Calculated properties

crystal; case; theory; remark; result
V_O + 2 H near the a-HfO2/a-InGaZn4O7 interface; 1.8 Å from interface 1 on the amorphous InGaZn4O7 side; HSE06; "one site in one model; one charge is only metastable; its depth differs with its charge; this method missed its lab check"; transition level above valence band of amorphous InGaZn4O7 (+2/+1) 3.67 eV
V_O + 2 H near the a-Al2O3/a-InGaZn4O7 interface; 2.2 Å from interface 1 on the amorphous InGaZn4O7 side; r²SCAN; "one site in one model; one charge is only metastable; the glass itself may hold the carrier; the same calculation in HSE06 missed its lab check"; transition level above valence band of amorphous InGaZn4O7 (+2/0) 1.53 eV